Computed values

When AgNi2Zr2 (P4/mbm, No. 127) is calculated with r2SCAN-L, the electronic density of states near the Fermi level (within about 0.4 eV) is 0.765 states/eV per atom.

When Zn at the Pd position (site 2 of 2) in alpha-Pd3Nb (1-in-27 replacement) is calculated with r2SCAN-L, the electronic density of states near the Fermi level (within about 0.4 eV) is 0.541 states/eV per atom.

When Al substituting for Ge (site 3 of 3) in SnGe3 (R-3m) (16.7% Al) is calculated with PBEsol, the electronic density of states near the Fermi level (within about 0.4 eV) is 0.209 states/eV per atom.

We ran HSE06 on a neutral Pt interstitial in CaPtGe (P31m) (27-atom cell) and found that its electronic density of states near the Fermi level (within about 0.4 eV) is 0.264 states/eV per atom.

When neutral interstitial C in Pb2Ag5O6 (P-31m, No. 162) (simulation box of 26 atoms) is calculated with LDA, the electronic density of states near the Fermi level (within about 0.4 eV) is 0.148 states/eV per atom.

We ran r²SCAN on PbSn3Ru2 (Fmm2, No. 42) and found that its electronic density of states near the Fermi level (within about 0.4 eV) is 0.666 states/eV per atom, its G_VRH is 61.44 GPa, its E_VRH is 158.0 GPa, its excess enthalpy over a mechanical mixture of I4/mcm RuSn2 and I4/mcm RuPb2 is 14.48 meV per atom, its Poisson's ratio from the Hill-averaged bulk and shear moduli is 0.286 and its longitudinal wave velocity of the polycrystalline aggregate is 4.412 km s⁻¹.

We ran r2SCAN+D4 on a neutral Cu-on-Ag antisite defect in Cu5Ag (P4/mmm, No. 123) (simulation box of 54 atoms) and found that its electronic density of states near the Fermi level (within about 0.4 eV) is 0.279 states/eV per atom.

When Re at the Fe position in Pt3Fe (P4/mmm, No. 123) (1-in-8 replacement) is calculated with PBEsol, the electronic density of states near the Fermi level (within about 0.4 eV) is 0.981 states/eV per atom, the spin polarization near E_F is -6.51 %, the total spin magnetic moment of the cell is 4.602 Bohr magnetons and the max. atomic spin moment m_s is 3.318 Bohr magnetons.